With r2SCAN, we obtain for vacancy-assisted Ti migration in orthorhombic Mo₂C (space group Pbcn, No. 60) (on Mo's site, paired with a vacancy of Mo, axes a < c < b, rich limits set by the pure elements or spontaneous vacancies, ignoring other compounds) (remark: this method missed its lab check; diffusion in real samples may be far faster) an E_a for diffusion, equilibrium c_v, Mo-rich of 5.17 eV and an E_a for diffusion, equilibrium c_v, C-rich of 4.92 eV.

With PBEsol on r²SCAN geometries, we obtain for vacancy-assisted K migration in cubic AlRh (space group Pm-3m, No. 221) (on Rh's site, paired with a vacancy of Rh, rich limits set by the pure elements or spontaneous vacancies, ignoring other compounds) (remark: the same calculation in r2SCAN missed its lab check; may not be converged with the cell's size; an upper bound; diffusion in real samples may be far faster) an E_a for diffusion, equilibrium c_v, Rh-rich of 5.03 eV and an E_a for diffusion, equilibrium c_v, Al-rich of 3.09 eV.

Calculations on Ag migration by the vacancy mechanism in MoP (space group P-6m2) (on P's site, paired with a vacancy of P, rich limits set by the pure elements or spontaneous vacancies, ignoring other compounds) with optB86b-vdW on r²SCAN geometries (remark: the same calculation in r2SCAN missed its lab check; diffusion in real samples may be far faster) yield an E_a for diffusion, equilibrium c_v, Mo-rich of 3.49 eV and an E_a for diffusion, equilibrium c_v, P-rich of 4.86 eV.

With RPBE on r²SCAN geometries, we obtain for vacancy-assisted Sc migration in hexagonal NbN (space group P-6m2, No. 187) (on Nb's site, paired with a vacancy of Nb, rich limits set by the pure elements or spontaneous vacancies, ignoring other compounds) (remark: the same calculation in r2SCAN missed its lab check; diffusion in real samples may be far faster) an E_a for diffusion, equilibrium c_v, Nb-rich of 5.50 eV and an E_a for diffusion, equilibrium c_v, N-rich of 3.59 eV.

With r2SCAN, we obtain for Y migration by the vacancy mechanism in Os (space group P63/mmc) (on Os's site, paired with a vacancy of Os) (remark: this method missed its lab check on differences between solutes) an intrinsic diffusion activation energy (equilibrium vacancies) of 5.39 eV and an activation energy of diffusion at a fixed vacancy concentration of 2.12 eV.

Calculations on vacancy-assisted Fe migration in tetragonal MoSi₂ (space group I4/mmm, No. 139) (on Mo's site, paired with a vacancy of Mo, rich limits set by the pure elements or spontaneous vacancies, ignoring other compounds) with optB86b-vdW on r²SCAN geometries (remark: the same calculation in r2SCAN missed its lab check; may not be converged with the cell's size; an upper bound; diffusion in real samples may be far faster) yield an E_a for diffusion, equilibrium c_v, Mo-rich of 9.32 eV and an E_a for diffusion, equilibrium c_v, Si-rich of 7.94 eV.

With optB86b-vdW on r²SCAN geometries, we obtain for vacancy-assisted Na migration in trigonal V₂N (space group P-31m, No. 162) (on V's site, paired with a vacancy of V, rich limits set by the pure elements or spontaneous vacancies, ignoring other compounds) (remark: the same calculation in r2SCAN missed its lab check; diffusion in real samples may be far faster) an E_a for diffusion, equilibrium c_v, V-rich of 5.18 eV and an E_a for diffusion, equilibrium c_v, N-rich of 3.53 eV.

Calculations on vacancy-assisted Y migration in cubic CoSi₂ (space group Fm-3m, No. 225) (on Co's site, paired with a vacancy of Co, rich limits set by the pure elements or spontaneous vacancies, ignoring other compounds) with r2SCAN (remark: this method missed its lab check; diffusion in real samples may be far faster) yield an E_a for diffusion, equilibrium c_v, Co-rich of 3.31 eV and an E_a for diffusion, equilibrium c_v, Si-rich of 2.08 eV.

With r2SCAN, we obtain for vacancy-assisted Zn migration in hexagonal HfB₂ (space group P6/mmm, No. 191) (on Hf's site, paired with a vacancy of Hf, rich limits set by the pure elements or spontaneous vacancies, ignoring other compounds) (remark: this method missed its lab check; may not be converged with the cell's size; an upper bound; diffusion in real samples may be far faster) an E_a for diffusion, equilibrium c_v, Hf-rich of 9.72 eV and an E_a for diffusion, equilibrium c_v, B-rich of 6.51 eV.

Calculations on vacancy-assisted Nb migration in cubic TiRu (space group Pm-3m, No. 221) (on Ti's site, paired with a vacancy of Ti, rich limits set by the pure elements or spontaneous vacancies, ignoring other compounds) with PBEsol on r²SCAN geometries (remark: the same calculation in r2SCAN missed its lab check; diffusion in real samples may be far faster) yield an E_a for diffusion, equilibrium c_v, Ru-rich of 5.04 eV and an E_a for diffusion, equilibrium c_v, Ti-rich of 6.55 eV.

Calculations on Cd migration by the vacancy mechanism in WC (space group P-6m2) (on W's site, paired with a vacancy of W, rich limits set by the pure elements or spontaneous vacancies, ignoring other compounds) with RPBE on r²SCAN geometries (remark: the same calculation in r2SCAN missed its lab check; diffusion in real samples may be far faster) yield an E_a for diffusion, equilibrium c_v, W-rich of 9.24 eV and an E_a for diffusion, equilibrium c_v, C-rich of 8.84 eV.

With RPBE on r²SCAN geometries, we obtain for vacancy-assisted Bi migration in orthorhombic MoN (space group Pnma, No. 62) (on Mo's site, paired with a vacancy of Mo, axes b < c < a, rich limits set by the pure elements or spontaneous vacancies, ignoring other compounds) (remark: the same calculation in r2SCAN missed its lab check; the perfect host can distort, which makes this less sure; a structure wasn't relaxed in its final electronic state; diffusion in real samples may be far faster) an E_a for diffusion, equilibrium c_v, Mo-rich of 2.35 eV and an E_a for diffusion, equilibrium c_v, N-rich of 1.91 eV.